DFT results

LAK on r2SCAN geometries predicts that an H atom (of a hydroxyl; nearest O at 0.978 and 1.75 Å; its O has In at 2.12 Å (which has 6 O), In at 2.23 Å (5 O), In at 2.58 Å (5 O)) at interstitial H (charge -1; as a hydroxyl; nearest metals Ga at 2.4 Å, In at 2.6 Å, In at 2.7 Å, Ga at 2.7 Å and Ga at 2.9 Å) in underdense amorphous InGaZnO$_{4}$ of density 5.53 g/cm³ (remark: such values missed their lab check, which had only other elements; a learned potential made the glass; metals trap two of the electrons, and in HSE06 such forms are almost never as stable as charge +1) has a quadrupole coupling C_Q of ²H of 0.244 MHz and a field-gradient asymmetry η of 0.10.
HSE06 on r2SCAN geometries gives an H atom (neighbours Ga at 1.60 Å (which has 3 O), In at 2.05 Å (5 O); nearest O at 2.74 and 2.77 Å) at an O vacancy holding two H (charge +2; as one H on metal and a hydroxyl; the missing O was bonded to 2 In and 2 Ga; nearest metals Ga at 2.0 Å, In at 2.2 Å, Ga at 2.2 Å, In at 2.7 Å and Ga at 3.4 Å) in a-InGaO (In:Ga = 3:1) (remark: such values missed their lab check, which had only other elements; a learned potential made the glass) a quadrupole coupling C_Q of ²H of 0.085 MHz and a field-gradient asymmetry η of 0.17.
LAK on r2SCAN geometries predicts that an H atom (neighbours Ga at 1.56 Å (which has 3 O), Ga at 2.08 Å (4 O); nearest O at 2.39 and 2.51 Å) at an O vacancy holding one H (charge +1; as H on metal; the missing O was bonded to 2 In and 2 Ga; nearest metals In at 2.2 Å, Ga at 2.4 Å, Ga at 2.4 Å, In at 2.8 Å and Ga at 3.4 Å) in a-InGaO (In:Ga = 1:1) (remark: such values missed their lab check, which had only other elements; a learned potential made the glass) has a quadrupole coupling C_Q of ²H of 0.080 MHz and a field-gradient asymmetry η of 0.20.
HSE06 on r2SCAN geometries predicts that an H atom (of a hydroxyl; nearest O at 0.979 and 1.86 Å; its O has Ga at 1.95 Å (which has 4 O), Zn at 2.02 Å (4 O), Zn at 2.25 Å (5 O)) at interstitial H (charge -1; as a hydroxyl; nearest metals Ga at 2.3 Å, Zn at 2.5 Å, Zn at 2.5 Å, Zn at 2.5 Å and Ga at 2.6 Å) in amorphous In-Ga-Zn oxide (In:Ga:Zn = 4:2:3) (remark: such values missed their lab check, which had only other elements; a learned potential made the glass; it may ionize in a larger cell; metals trap two of the electrons, and in HSE06 such forms are almost never as stable as charge +1) has a quadrupole coupling C_Q of ²H of 0.253 MHz and a field-gradient asymmetry η of 0.03.
DFT (r2SCAN) predicts that an H atom (of a hydroxyl; nearest O at 0.976 and 2.05 Å; its O has In at 2.11 Å (which has 6 O), In at 2.24 Å (5 O)) at interstitial H (charge -1; as a hydroxyl; nearest metals In at 2.6 Å, In at 2.7 Å, Ga at 2.9 Å, Ga at 3.0 Å and Ga at 3.2 Å) in a-InGaO (In:Ga = 1:2) (remark: such values missed their lab check, which had only other elements; a learned potential made the glass; metals trap two of the electrons, and in HSE06 such forms are almost never as stable as charge +1; includes a lasting rearrangement of the glass) has a quadrupole coupling C_Q of ²H of 0.260 MHz and a field-gradient asymmetry η of 0.07.
LAK on r2SCAN geometries predicts that an H atom (of a hydroxyl; nearest O at 0.985 and 1.91 Å; its O has Zn at 2.12 Å (which has 4 O), In at 2.20 Å (5 O), In at 2.27 Å (4 O)) at interstitial H (charge -1; as a hydroxyl; nearest metals In at 2.5 Å, Zn at 2.7 Å, In at 2.7 Å, In at 2.8 Å and Zn at 3.1 Å) in amorphous phase of In-Ga-Zn-O with 3:1:1 cation stoichiometry (remark: such values missed their lab check, which had only other elements; a learned potential made the glass; it may ionize in a larger cell; metals trap two of the electrons, and in HSE06 such forms are almost never as stable as charge +1) has a quadrupole coupling C_Q of ²H of 0.234 MHz and a field-gradient asymmetry η of 0.03.
LAK on r2SCAN geometries predicts that an H atom (of a hydroxyl; nearest O at 0.985 and 1.67 Å; its O has Zn at 1.97 Å (which has 4 O), Zn at 2.17 Å (5 O), Zn at 2.37 Å (5 O)) at interstitial H (charge -1; as a hydroxyl; nearest metals Zn at 2.3 Å, Zn at 2.4 Å, Zn at 2.5 Å, Zn at 2.7 Å and Zn at 2.9 Å) in amorphous In-Zn oxide (In:Zn = 1:3) (remark: such values missed their lab check, which had only other elements; a learned potential made the glass; it may ionize in a larger cell; metals trap two of the electrons, and in HSE06 such forms are almost never as stable as charge +1; includes a lasting rearrangement of the glass) has a quadrupole coupling C_Q of ²H of 0.227 MHz and a field-gradient asymmetry η of 0.03.
LAK on r2SCAN geometries predicts that an H atom (neighbours Zn at 1.74 Å (which has 3 O), In at 1.89 Å (5 O); nearest O at 2.59 and 2.61 Å) at an O vacancy holding two H (charge 0; as two H on metals; the missing O was bonded to 3 In and 1 Zn; nearest metals In at 2.0 Å, In at 2.5 Å, Zn at 2.5 Å, In at 2.7 Å and In at 2.8 Å) in amorphous phase of In-Ga-Zn-O with 5:1:3 cation stoichiometry (remark: such values missed their lab check, which had only other elements; a learned potential made the glass; includes a lasting rearrangement of the glass) has a quadrupole coupling C_Q of ²H of 0.052 MHz and a field-gradient asymmetry η of 0.41.
HSE06 on r2SCAN geometries predicts that an H atom (of a hydroxyl; nearest O at 0.999 and 1.66 Å; its O has In at 2.07 Å (which has 5 O), In at 2.16 Å (6 O)) at interstitial H (charge +1; as a hydroxyl; nearest metals In at 2.7 Å, In at 2.8 Å, In at 2.9 Å, In at 3.0 Å and In at 3.1 Å) in amorphous phase of In-Ga-Zn-O with 4:1:1 cation stoichiometry (remark: such values missed their lab check, which had only other elements; a learned potential made the glass; includes a lasting rearrangement of the glass) has a quadrupole coupling C_Q of ²H of 0.197 MHz and a field-gradient asymmetry η of 0.05.
HSE06 on r2SCAN geometries predicts that an H atom (neighbours In at 1.84 Å (which has 4 O), In at 2.03 Å (5 O); nearest O at 2.88 and 2.94 Å) at an O vacancy holding one H (charge +1; as H on metal; the missing O was bonded to 4 In; nearest metals In at 2.0 Å, In at 2.2 Å, In at 2.8 Å, In at 3.0 Å and In at 3.6 Å) in a-InZnO (In:Zn = 5:1) (remark: such values missed their lab check, which had only other elements; a learned potential made the glass) has a quadrupole coupling C_Q of ²H of 0.050 MHz and a field-gradient asymmetry η of 0.42.
HSE06 on r2SCAN geometries gives an H atom (neighbours Zn at 1.63 Å (which has 3 O), Zn at 1.72 Å (3 O); nearest O at 2.42 and 2.96 Å) at an O vacancy holding one H (charge +1; as H on metal; the missing O was bonded to 4 Zn; nearest metals Zn at 1.9 Å, Zn at 2.0 Å, Zn at 2.0 Å, Zn at 2.8 Å and Zn at 3.1 Å) in a-InZnO (In:Zn = 1:5) (remark: such values missed their lab check, which had only other elements; a learned potential made the glass) a quadrupole coupling C_Q of ²H of 0.056 MHz and a field-gradient asymmetry η of 0.65.
HSE06 on r2SCAN geometries predicts that an H atom (neighbours Zn at 1.65 Å (which has 3 O), In at 2.10 Å (5 O); nearest O at 2.63 and 2.78 Å) at an O vacancy holding one H (charge +1; as H on metal; the missing O was bonded to 1 In and 2 Zn; nearest metals Zn at 1.8 Å, In at 2.0 Å, Zn at 2.8 Å, Zn at 2.9 Å and Zn at 3.0 Å) in amorphous phase of In-Ga-Zn-O with 1:1:2 cation stoichiometry (remark: such values missed their lab check, which had only other elements; a learned potential made the glass) has a quadrupole coupling C_Q of ²H of 0.044 MHz and a field-gradient asymmetry η of 0.63.
DFT (r2SCAN) predicts that an H atom (of a hydroxyl; nearest O at 1.044 and 1.42 Å; its O has In at 2.14 Å (which has 6 O), In at 2.17 Å (6 O), In at 2.20 Å (5 O)) at interstitial H (charge +1; as a hydroxyl; nearest metals In at 2.5 Å, In at 2.6 Å, In at 2.7 Å, In at 2.7 Å and In at 2.7 Å) in amorphous-phase In$_{2}$O$_{3}$ (remark: such values missed their lab check, which had only other elements; a learned potential made the glass) has a quadrupole coupling C_Q of ²H of 0.108 MHz and a field-gradient asymmetry η of 0.13.
DFT (r2SCAN) gives an H atom (of a hydroxyl; nearest O at 0.977 and 1.73 Å; its O has Ga at 1.88 Å (which has 4 O), Ga at 2.08 Å (5 O)) at interstitial H (charge +1; as a hydroxyl; nearest metals Ga at 2.4 Å, Ga at 2.5 Å, Ga at 2.5 Å, Ga at 2.7 Å and Ga at 2.8 Å) in amorphous Ga2O3 (remark: such values missed their lab check, which had only other elements; a learned potential made the glass) a quadrupole coupling C_Q of ²H of 0.245 MHz and a field-gradient asymmetry η of 0.07.
HSE06 on r2SCAN geometries predicts that an H atom (of a hydroxyl; nearest O at 0.989 and 1.69 Å; its O has Ga at 1.91 Å (which has 5 O), Zn at 2.02 Å (4 O)) at interstitial H (charge -1; as a hydroxyl; nearest metals Zn at 2.3 Å, Ga at 2.4 Å, Zn at 2.7 Å, In at 2.8 Å and Ga at 2.8 Å) in amorphous phase of In-Ga-Zn-O with 3:1:2 cation stoichiometry (remark: such values missed their lab check, which had only other elements; a learned potential made the glass; it may ionize in a larger cell; metals trap two of the electrons, and in HSE06 such forms are almost never as stable as charge +1; includes a lasting rearrangement of the glass) has a quadrupole coupling C_Q of ²H of 0.221 MHz and a field-gradient asymmetry η of 0.03.
HSE06 on r2SCAN geometries gives an H atom (neighbours Zn at 1.76 Å (which has 5 O), In at 1.83 Å (5 O); nearest O at 2.23 and 2.40 Å) at interstitial H (charge -1; as H on metal; nearest metals Zn at 1.8 Å, In at 1.8 Å, Ga at 2.5 Å, Ga at 3.1 Å and In at 3.2 Å) in amorphous phase of In-Ga-Zn-O with 2:2:1 cation stoichiometry (remark: such values missed their lab check, which had only other elements; a learned potential made the glass; usually not the lowest form at this charge) a quadrupole coupling C_Q of ²H of 0.053 MHz and a field-gradient asymmetry η of 0.61.
HSE06 on r2SCAN geometries predicts that an H atom (neighbours Ga at 1.67 Å (which has 4 O), Ga at 1.90 Å (4 O); nearest O at 2.42 and 2.44 Å) at an O vacancy holding one H (charge -1; as H on metal; the missing O was bonded to 3 Ga; nearest metals Ga at 1.8 Å, Ga at 2.0 Å, Ga at 2.3 Å, In at 2.8 Å and Ga at 2.9 Å) in amorphous phase of In-Ga-Zn-O with 1:4:1 cation stoichiometry (remark: such values missed their lab check, which had only other elements; a learned potential made the glass; metals trap two of the electrons, and in HSE06 such forms are almost never as stable as charge +1; includes a lasting rearrangement of the glass) has a quadrupole coupling C_Q of ²H of 0.079 MHz and a field-gradient asymmetry η of 0.12.
HSE06 on r2SCAN geometries predicts that an H atom (of a hydroxyl; nearest O at 0.979 and 2.02 Å; its O has In at 2.10 Å (which has 4 O), In at 2.26 Å (6 O)) at interstitial H (charge +1; as a hydroxyl; nearest metals Zn at 2.5 Å, Zn at 2.6 Å, In at 2.6 Å, In at 2.6 Å and In at 2.8 Å) in amorphous In-Ga-Zn oxide (In:Ga:Zn = 5:1:6) (remark: such values missed their lab check, which had only other elements; a learned potential made the glass) has a quadrupole coupling C_Q of ²H of 0.258 MHz and a field-gradient asymmetry η of 0.05.
DFT (r2SCAN) predicts that an H atom (of a hydroxyl; nearest O at 0.977 and 2.11 Å; its O has Ga at 1.87 Å (which has 4 O), In at 2.21 Å (6 O), Zn at 2.30 Å (5 O)) at interstitial H (charge +1; as a hydroxyl; nearest metals Ga at 2.4 Å, Zn at 2.7 Å, In at 2.7 Å, Ga at 2.8 Å and In at 3.0 Å) in amorphous phase of In-Ga-Zn-O with 1:2:1 cation stoichiometry (remark: such values missed their lab check, which had only other elements; a learned potential made the glass) has a quadrupole coupling C_Q of ²H of 0.261 MHz and a field-gradient asymmetry η of 0.06.
LAK on r2SCAN geometries gives an H atom (of a hydroxyl; nearest O at 1.024 and 1.47 Å; its O has Zn at 1.97 Å (which has 4 O), Zn at 2.06 Å (4 O), Zn at 2.46 Å (5 O)) at interstitial H (charge +1; as a hydroxyl; nearest metals Zn at 2.2 Å, Zn at 2.3 Å, In at 2.4 Å, Zn at 2.8 Å and In at 2.9 Å) in amorphous In-Zn oxide (In:Zn = 1:1) (remark: such values missed their lab check, which had only other elements; a learned potential made the glass) a quadrupole coupling C_Q of ²H of 0.133 MHz and a field-gradient asymmetry η of 0.06.
DFT (r2SCAN) gives an H atom (neighbours Ga at 1.67 Å (which has 4 O), Ga at 1.70 Å (4 O); nearest O at 2.23 and 2.38 Å) at an O vacancy holding one H (charge -1; as H on metal; the missing O was bonded to 2 In and 2 Ga; nearest metals Ga at 2.0 Å, In at 2.1 Å, In at 2.2 Å, Ga at 2.2 Å and In at 3.5 Å) in amorphous In-Ga-Zn oxide (In:Ga:Zn = 3:2:1) (remark: such values missed their lab check, which had only other elements; a learned potential made the glass; metals trap two of the electrons, and in HSE06 such forms are almost never as stable as charge +1) a quadrupole coupling C_Q of ²H of 0.060 MHz and a field-gradient asymmetry η of 0.74.